Simulation summary

1. Ag3CuF6 (space group P-1): r2SCAN+U average volume of silver atoms by Bader partitioning 17.0 Å3, average volume of copper atoms by Bader partitioning 8.4 Å3, average volume of fluorine atoms by Bader partitioning 12.2 Å3
2. TaCrAlC (space group P63mc): r2SCAN meta-GGA average volume of tantalum atoms by Bader partitioning 14.9 Å3, average volume of chromium atoms by Bader partitioning 11.0 Å3, average volume of aluminum atoms by Bader partitioning 16.3 Å3, average volume of carbon atoms by Bader partitioning 10.4 Å3
3. FrPd2O3 (space group R-3m): r2SCAN meta-GGA average volume of francium atoms by Bader partitioning 36.5 Å3, average volume of palladium atoms by Bader partitioning 17.7 Å3, average volume of oxygen atoms by Bader partitioning 12.4 Å3
4. Ag4Au2In3 (space group P-1): r2SCAN meta-GGA average volume of silver atoms by Bader partitioning 18.1 Å3, average volume of gold atoms by Bader partitioning 21.7 Å3, average volume of indium atoms by Bader partitioning 18.1 Å3
5. C6H6BiCl4N3 (space group P-1): r2SCAN+rVV10 average volume of bismuth atoms by Bader partitioning 21.0 Å3, average volume of carbon atoms by Bader partitioning 10.5 Å3, average volume of nitrogen atoms by Bader partitioning 12.0 Å3, average volume of hydrogen atoms by Bader partitioning 5.3 Å3, average volume of chlorine atoms by Bader partitioning 34.1 Å3
6. Rb3Mn2Se4 (space group C2/c): r2SCAN+rVV10 average volume of rubidium atoms by Bader partitioning 28.9 Å3, average volume of manganese atoms by Bader partitioning 14.7 Å3, average volume of selenium atoms by Bader partitioning 40.9 Å3
7. LaMn2As2 (space group I4/mmm): r2SCAN meta-GGA average volume of lanthanum atoms by Bader partitioning 23.7 Å3, average volume of manganese atoms by Bader partitioning 13.4 Å3, average volume of arsenic atoms by Bader partitioning 26.0 Å3
8. CsCuAm2S4 (space group Cmcm): r2SCAN+rVV10 average volume of cesium atoms by Bader partitioning 33.1 Å3, average volume of copper atoms by Bader partitioning 13.2 Å3, average volume of americium atoms by Bader partitioning 20.5 Å3, average volume of sulfur atoms by Bader partitioning 27.8 Å3
9. Chevrel-phase PuMo6Se8 (space group R-3): r2SCAN meta-GGA average volume of plutonium atoms by Bader partitioning 22.1 Å3, average volume of molybdenum atoms by Bader partitioning 14.2 Å3, average volume of selenium atoms by Bader partitioning 25.6 Å3
10. AgSe2 (space group C2/m): r2SCAN+rVV10 average volume of silver atoms by Bader partitioning 18.2 Å3, average volume of selenium atoms by Bader partitioning 25.6 Å3
11. Mg4Mn5Te3O18 (space group C2/c): r2SCAN+U average volume of magnesium atoms by Bader partitioning 5.1 Å3, average volume of manganese atoms by Bader partitioning 10.6 Å3, average volume of tellurium atoms by Bader partitioning 8.4 Å3, average volume of oxygen atoms by Bader partitioning 14.3 Å3
12. Pd5Ga (space group C2/m): r2SCAN meta-GGA average volume of palladium atoms by Bader partitioning 15.4 Å3, average volume of gallium atoms by Bader partitioning 11.5 Å3
13. KAlP2S6 (space group Fdd2): r2SCAN+rVV10 average volume of potassium atoms by Bader partitioning 20.7 Å3, average volume of aluminum atoms by Bader partitioning 4.8 Å3, average volume of phosphorus atoms by Bader partitioning 11.4 Å3, average volume of sulfur atoms by Bader partitioning 32.4 Å3
14. Ra2Mg(BO3)2 (space group R-3m): r2SCAN meta-GGA average volume of radium atoms by Bader partitioning 24.6 Å3, average volume of magnesium atoms by Bader partitioning 4.9 Å3, average volume of boron atoms by Bader partitioning 1.6 Å3, average volume of oxygen atoms by Bader partitioning 14.7 Å3
15. AcRhF7 (space group P21): r2SCAN meta-GGA average volume of rhodium atoms by Bader partitioning 10.5 Å3, average volume of actinium atoms by Bader partitioning 20.9 Å3, average volume of fluorine atoms by Bader partitioning 14.9 Å3
16. MoO2 (space group Pnma): r2SCAN+U average volume of molybdenum atoms by Bader partitioning 10.9 Å3, average volume of oxygen atoms by Bader partitioning 12.4 Å3
17. La2AuInSe5 (space group Cmc21): r2SCAN+rVV10 average volume of lanthanum atoms by Bader partitioning 21.9 Å3, average volume of gold atoms by Bader partitioning 24.0 Å3, average volume of indium atoms by Bader partitioning 18.2 Å3, average volume of selenium atoms by Bader partitioning 29.7 Å3
18. SiO2 (space group P1): r2SCAN meta-GGA average volume of silicon atoms by Bader partitioning 2.7 Å3, average volume of oxygen atoms by Bader partitioning 18.9 Å3
19. C13H18N2O6 (space group P-1): r2SCAN+rVV10 average volume of carbon atoms by Bader partitioning 8.5 Å3, average volume of hydrogen atoms by Bader partitioning 4.7 Å3, average volume of oxygen atoms by Bader partitioning 17.0 Å3, average volume of nitrogen atoms by Bader partitioning 13.8 Å3
20. Ni5Ti(PO4)6 (space group R3): r2SCAN+U average volume of nickel atoms by Bader partitioning 8.8 Å3, average volume of titanium atoms by Bader partitioning 6.8 Å3, average volume of phosphorus atoms by Bader partitioning 2.8 Å3, average volume of oxygen atoms by Bader partitioning 14.7 Å3
21. Sc4AuZn3 (space group P4/mmm): r2SCAN meta-GGA average volume of scandium atoms by Bader partitioning 11.9 Å3, average volume of gold atoms by Bader partitioning 30.7 Å3, average volume of zinc atoms by Bader partitioning 23.6 Å3
22. Li3CaZn8 (space group P3m1): r2SCAN meta-GGA average volume of lithium atoms by Bader partitioning 4.0 Å3, average volume of calcium atoms by Bader partitioning 13.8 Å3, average volume of zinc atoms by Bader partitioning 21.4 Å3
23. Ca2SnBr6 (space group R-3m): r2SCAN+rVV10 average volume of calcium atoms by Bader partitioning 13.8 Å3, average volume of tin atoms by Bader partitioning 23.2 Å3, average volume of bromine atoms by Bader partitioning 40.2 Å3
24. SrAu4Sn (space group C2/m): r2SCAN meta-GGA average volume of strontium atoms by Bader partitioning 19.5 Å3, average volume of gold atoms by Bader partitioning 24.0 Å3, average volume of tin atoms by Bader partitioning 22.6 Å3